Calculated properties

rhombohedral Ta6Fe7 in R-3m; r2SCAN+rVV10; magnetic moment 0.00 μB/atom
monoclinic Mg4ZnO5 in C2/m; r2SCAN+rVV10; lattice thermal conductivity along a at 300 K by the Boltzmann equation in r2SCAN 16.85 W/(m K); lattice thermal conductivity along b at 300 K by the Boltzmann equation in r2SCAN 22.99 W/(m K); lattice thermal conductivity along c at 300 K by the Boltzmann equation in r2SCAN 15.04 W/(m K); free path beyond which half of the heat is carried at 300 K by the Boltzmann equation in r2SCAN 57.0 nm; mean lattice thermal conductivity with one isotope of each element at 300 K by the Boltzmann equation in r2SCAN 18.30 W/(m K); share of the heat-carrying phonons' scattering that is by four-phonon collisions at 300 K by the Boltzmann equation in r2SCAN 7.4 %
cubic ZnNiFe4O8 in F-43m; HSE06, on the structure from r2SCAN+U, of the electrons alone, at long wavelengths; birefringence 0.015; refractive index 2.207
hexagonal InAl3Te4 in P63mc; r2SCAN; bulk modulus 17 GPa
tetragonal Bi2OTe2 in P4/nmm; G0W0 from r2SCAN (with r2SCAN's spin-orbit coupling added); calculated least direct gap by G0W0 with spin-orbit coupling 0.68 eV; calculated excess of the least direct gap over the band gap by G0W0 with spin-orbit coupling 0.16 eV
rhombohedral Ni2FeTi3(PO4)6 in R3; Boltzmann equation in r2SCAN+U (remark: without scattering by spins); ratio of the best direction's lattice thermal conductivity to the worst's at 300 K by the Boltzmann equation in r2SCAN+U 1.16; lattice thermal conductivity in its worst direction at 300 K by the Boltzmann equation in r2SCAN+U 2.26 W/(m K); mean lattice thermal conductivity in r2SCAN+U at 300 K 2.50 W/(m K)
monoclinic LiYW2O8 in P2/c; r2SCAN; calculated band gap 4.05 eV
WMo3 in Ibam; r2SCAN; volume 16.1 Å³/atom
orthorhombic YNiC2 in Amm2; isotropic Eliashberg theory in r2SCAN; superconducting temperature by isotropic Eliashberg theory 2.1 K
monoclinic Ca2InTaO6 in P21/c; r2SCAN; calculated band gap 4.61 eV
rhombohedral Sc3C in R-3m; r2SCAN; density 3.05 g/cm³; energy above competing phases 78 meV/atom; cohesive energy 5.28 eV/atom; states at Fermi level 0.72 per eV per atom
monoclinic Te2O5 in P21; r2SCAN; bulk modulus 52 GPa